| crystal | system | theory | remark | result |
|---|---|---|---|---|
| (2×1)-reconstructed Si(100) surface with each dimer atom capped by a single H | band of the Si-Si stretch of Si bonded to three C and Si (mixed with the motion of the slab's own bonds; one mode per cell) at the reacting site after the step Si-H* + SiMe3(NMe2) → Si-SiMe3* + HNMe2, computational cell 1.2 nm² in area | PBEsol | not checked against measurements; the product may have lower forms; less sure, as it couples to atoms that were held; rough, from few k-points | infrared intensity (per cell, summed over both in-plane directions) 7.9 km/mol |
| hydroxylated monoclinic HfO2(-111), with 2.3 terminal OH and 2.3 bridging OH per nm² | band of the antisymmetric Hf-O stretch of O bonded to four Hf (mixed with the skeletal bend at Hf bonded to two Cl and three O; skeletal bend at Hf bonded to six O; one mode per cell) at the reacting site before the step (O)2HfCl2* + H2O → (O)2HfCl(OH)* + HCl (earlier: HfCl4 binds at O-H and loses Cl as HCl, then the grafted group loses Cl as HCl to another O-H), 1.3 nm² cell | r2SCAN+rVV10 | not checked against measurements; less sure, as it couples to atoms that were held | infrared intensity (per cell, field normal to the surface) 15 km/mol |
| NH2/NH-terminated β-Si3N4(0001) (6.0 NH2 nm⁻², 6.0 NH nm⁻²) | band of the antisymmetric N-H stretch of hydrogen-bonded NH2 bonded to Si (the lower in wavenumber of 2 such; 3 modes per cell) at the reacting site after the step N-MoF5* + NH3 → N-MoF4(NH2)* + HF (earlier: MoF6 binds at N-H and loses F as HF; one surface proton had also moved), computational cell 1.5 nm² in area | rev-vdW-DF2 | not checked against measurements; the product may have lower forms | infrared intensity (per cell, field normal to the surface) 32 km/mol |
| amorphous SiO2 with 4.1 OH per nm² | band of the rock of CH2 bonded to C and N (mixed with the rock of CH3 bonded to C; rock of CH3 bonded to N; the higher in wavenumber of 2 such; 2 modes per cell) at the reacting site before the step O-H* + O-Hf(NEtMe)3* → (O)2Hf(NEtMe)2* + HNEtMe (earlier: Hf(NEtMe)4 binds at O-H and loses NEtMe as HNEtMe), 1.5 nm² cell | r2SCAN+rVV10 | not checked against measurements; one small patch, and a learned potential made the glass | infrared intensity (per cell, field normal to the surface) 9.4 km/mol |
| AlN(10-10) surface with each top-layer Al capped by one NH2 and each top-layer N by one H | band of the Al-N stretch of NH2 bonded to Al (mixed with the motion of the slab's own bonds; 2 modes per cell) at the reacting site before the step N-H* + Hf(NEtMe)4 → N-Hf(NEtMe)3* + HNEtMe, computational cell 0.9 nm² in area | rev-vdW-DF2 | not checked against measurements | infrared intensity (per cell, field normal to the surface) 1.3 km/mol |
| clean Si0.5Ge0.5(001)-2×1 | band of the umbrella of GeH3 bonded to Si (one mode per cell) at the reacting site after the step GeH4(g) → GeH3* + H* (at the two atoms of one dimer (bare Si and bare Si)), computational cell 2.5 nm² in area | PBEsol | not checked against measurements; the product may have lower forms | infrared intensity (per cell, field normal to the surface) 86 km/mol |
| hydroxylated m-ZrO2(-111) with 2.3 terminal OH, 2.3 bridging OH and 2.3 adsorbed H2O per nm² | band of the torsion of OH2 bonded to Zr (3 modes per cell), computational cell 1.3 nm² in area | PBEsol | not checked against measurements | infrared intensity (per cell, field normal to the surface) 41 km/mol |
| fluorinated α-Al2O3(1-102), with 8.2 terminal F and 8.2 bridging F per nm² | band of the Al-F stretch of F bonded to Al (mixed with the motion of the slab's own bonds; the higher in wavenumber of 2 such; one mode per cell), computational cell 1.2 nm² in area | PBEsol | not checked against measurements | infrared intensity (per cell, field normal to the surface) 530 km/mol |
| (0001) face of 4H-SiC with each surface silicon capped by a single hydrogen atom | band of the rock of CH3 bonded to Si (the 3rd highest in wavenumber of 3 such; one mode per cell) at the reacting site after the step Si-H* + SiMe3(NMe2) → Si-SiMe3* + HNMe2, computational cell 1.0 nm² in area | r2SCAN+rVV10 | not checked against measurements; the product may have lower forms | infrared intensity (per cell, field normal to the surface) 0.0 km/mol |
| (2×1)-reconstructed Ge(100) surface with each dimer atom capped by a single H | band of the antisymmetric N-C stretch of CH3 bonded to N (mixed with the skeletal bend at Hf bonded to Ge and three N; rock of CH3 bonded to N; 3 modes per cell) at the reacting site after the step Ge-H* + Hf(NMe2)4 → Ge-Hf(NMe2)3* + HNMe2, computational cell 1.3 nm² in area | rev-vdW-DF2 | not checked against measurements; the product may have lower forms | infrared intensity (per cell, field normal to the surface) 17 km/mol |
| hydroxylated (0001) surface of wurtzite ZnO with 5.6 bridging OH groups per nm² | band of the bend of OH bonded to three Zn (the higher in wavenumber of 2 such; 4 modes per cell) at the reacting site before the step O-H* + MoO2Cl2 → O-MoO2Cl* + HCl, computational cell 1.1 nm² in area | r2SCAN+rVV10 | not checked against measurements; the slab has an unscreened polarization field | infrared intensity (per cell, field normal to the surface) 3.3 km/mol |